Computed values

Within mBEEF, a neutral F vacancy (site 1 of 2) in Ba2AuTe2F2 (space group P-4m2) (28-atom cell, from the pure elements) (remark: doubtful: it includes the strain energy of another functional's geometry) is found to have a formation energy E_f of 4.77 eV.

CsRbBr2F12 (space group R-3m) was studied in PET-MAD-S 1.6 (machine-learned potential), where its elastic constant C44 equals 1.36 GPa, its highest phonon frequency at q = 0 for the cell used in the calculation equals 584.6 cm⁻¹, its ΔH_mix relative to CsBrF6 (R-3m) and RbBrF6 (R-3m) equals 1.871 meV atom⁻¹ and its ν_VRH equals 0.353.

A neutral chlorine-site vacancy in Ba2NiTe4O10Cl2 (space group P-1, No. 2) (38-atom cell) was studied in DSH, where its calculated HOMO-LUMO energy gap ΔE_HL equals 2.014 eV, its cell spin magnetic moment equals 3 μB and its maximum site-projected spin moment equals 1.822 μB.

As substituting for Ge (site 4 of 4) in Si5CGe4 (space group P1) (1 in 12) was studied in r2SCAN, where its electronic DOS in a window of about ±0.4 eV centered on the Fermi energy equals 0.094 states/eV per atom.

a Cs2Al2P2S(010) slab (space group C2/m, No. 12) (7.9 Å film) was studied in PBEsol, where its ionization potential equals 4.05 eV.

A neutral Cu vacancy in Ru2CuO6 (space group P42/mnm) (36-atom cell) was studied in r2SCAN, where its electronic DOS in a window of about ±0.4 eV centered on the Fermi energy equals 0.543 states/eV per atom.

Within BEEF-vdW, the V-Cr compound V3Cr2 (space group I4/mmm, No. 139) is found to have a ΔH_f of -0.06 eV per atom.

Within HSE06, scandium indium aluminum nitride (Sc3InAl2N6) (space group C2/m, No. 12) is found to have a calculated largest energy gap near the Fermi level of 2.444 eV and a calculated HOMO-LUMO energy gap ΔE_HL of 2.444 eV.